DFT results

Q: What does r2SCANh give for Y<sub>4</sub>Bi<sub>4</sub>Sn<sub>6</sub>RuWO<sub>28</sub> (P1)?
A: The calculated band gap with spin-orbit coupling is 1.17 eV and the density is 7.63 g/cm³.

Q: What does HSE06 hybrid DFT give for Lu17Al15O48 (P-1)?
A: The calculated band gap with spin-orbit coupling is 7.40 eV.

Q: What does HSE06 hybrid DFT give for Sr<sub>3</sub>PbSc<sub>2</sub>As<sub>2</sub>O<sub>12</sub> (Pn-3m)?
A: The calculated band gap with spin-orbit coupling is 5.13 eV.

Task: estimate the B3LYP result for Zn<sub>8</sub>Be<sub>8</sub>Ge<sub>16</sub>PN<sub>31</sub> (P1).
Answer: calculated band gap with spin-orbit coupling 3.38 eV, density 5.38 g/cm³ and energy above competing phases 103 meV/atom

Q: What does r2SCANh give for Y<sub>4</sub>Bi<sub>4</sub>AuRhSn<sub>6</sub>O<sub>28</sub> (P1)?
A: The calculated band gap with spin-orbit coupling is 1.13 eV and the density is 7.68 g/cm³.

Q: What does HSE06 hybrid DFT give for gadolinium rhodium tantalum oxide (Gd<sub>8</sub>RhTa<sub>7</sub>O<sub>32</sub>) (C2)?
A: The calculated band gap with spin-orbit coupling is 2.00 eV.

Q: What does HSE06 hybrid DFT give for CdZn19Sn20N40 (P1)?
A: The calculated band gap with spin-orbit coupling is 1.38 eV, the density is 6.57 g/cm³ and the energy above competing phases is 40 meV/atom.

Q: What does HSE06 hybrid DFT give for Cs<sub>2</sub>La<sub>2</sub>Ta<sub>3</sub>NbO<sub>14</sub> (Cm)?
A: The calculated band gap with spin-orbit coupling is 3.50 eV.

Task: estimate the HSE06 hybrid DFT result for TlPr<sub>23</sub>As<sub>8</sub>O<sub>48</sub> (P1) (remark: 4f levels left out).
Answer: calculated band gap with spin-orbit coupling 3.56 eV

Q: What does HSE06 hybrid DFT give for Ag<sub>4</sub>PbMg<sub>13</sub>In<sub>2</sub>Te<sub>20</sub> (I-4)?
A: The calculated band gap with spin-orbit coupling is 0.75 eV.

Q: What does HSE06 hybrid DFT give for V<sub>16</sub>Mo<sub>16</sub>O<sub>87</sub>Se (Cm)?
A: The calculated band gap with spin-orbit coupling is 1.23 eV.

Task: estimate the HSE06 hybrid DFT result for BiSc<sub>3</sub>(BO<sub>3</sub>)<sub>4</sub> (R-3).
Answer: calculated band gap with spin-orbit coupling 4.43 eV

Q: What does r2SCANh give for GeSi11C12 (P31m)?
A: The calculated band gap with spin-orbit coupling is 3.23 eV, the density is 3.50 g/cm³ and the energy above competing phases is 36 meV/atom.

Task: estimate the HSE06 hybrid DFT result for lithium silver fluoride (Li<sub>11</sub>AgF<sub>12</sub>) (Pmmm).
Answer: calculated band gap with spin-orbit coupling 5.29 eV

Task: estimate the HSE06 hybrid DFT result for MgNiAl<sub>6</sub>Nb<sub>2</sub>V<sub>6</sub>O<sub>32</sub> (R3).
Answer: calculated band gap with spin-orbit coupling 2.46 eV

Task: estimate the r2SCANh result for Zn<sub>3</sub>Be<sub>8</sub>GeTe<sub>12</sub> (P1).
Answer: calculated band gap with spin-orbit coupling 1.38 eV, density 5.19 g/cm³ and energy above competing phases 62 meV/atom